Computed values

## SnInNi [Ima2]
HSE06 results
remark: without LO-TO splitting
highest optical phonon frequency at Γ: 193 cm-1

## YMo2B6 [P6/mmm]
MACE-MPA-0 (machine-learned potential) results
remark: without LO-TO splitting
highest optical phonon frequency at Γ: 888 cm-1

## AuGeAs2 [C2/m], ε_biax = +1% in the (100) plane
PBEsol results
remark: without LO-TO splitting
highest optical phonon frequency at Γ: 226 cm-1

## K2Rb2OBr2 [I4/mmm]
MACE-MPA-0 (machine-learned potential) results
remark: without LO-TO splitting
highest optical phonon frequency at Γ: 276 cm-1

## AlCoRu [Cmcm], ε_biax = +1.6% in the (001) plane
r²SCAN results
remark: without LO-TO splitting
highest optical phonon frequency at Γ: 417 cm-1

## TlMnF6 [R-3]
PBEsol results
remark: without LO-TO splitting
highest optical phonon frequency at Γ: 535 cm-1

## triiron aluminide [Fm-3m]
EAM (force field) results
remark: without LO-TO splitting
highest optical phonon frequency at Γ: 324 cm-1

## K2Zn2AsSb [P-6m2]
PET-OMat-S (machine-learned potential) results
remark: without LO-TO splitting
highest optical phonon frequency at Γ: 226 cm-1

## AgSbAs2 [I-42d]
r²SCAN results
remark: without LO-TO splitting
highest optical phonon frequency at Γ: 208 cm-1

## Ni5Pt [P-6m2], lattice parameters set to CoNi5 values
PBEsol results
remark: without LO-TO splitting
highest optical phonon frequency at Γ: 352 cm-1

## Sb2Al3P5 [I-4m2], at 3 GPa
PBEsol results
remark: without LO-TO splitting
highest optical phonon frequency at Γ: 469 cm-1

## VTaNbC3 [P4mm]
PBEsol results
remark: without LO-TO splitting
highest optical phonon frequency at Γ: 733 cm-1

## YClBr2 [C2/m], +1.5% biaxial strain in the (001) plane
r2SCAN+D3(BJ) results
remark: without LO-TO splitting
highest optical phonon frequency at Γ: 259 cm-1

## K2CsI3 [P-3m1]
PET-OMat-S (machine-learned potential) results
remark: without LO-TO splitting
highest optical phonon frequency at Γ: 113 cm-1

## Al4V2Sc [I4/mmm]
HSE06 results
remark: without LO-TO splitting
highest optical phonon frequency at Γ: 400 cm-1

## K2NaH2F [Cm], +1.2% biaxial strain in the (001) plane
PBEsol results
remark: without LO-TO splitting
highest optical phonon frequency at Γ: 874 cm-1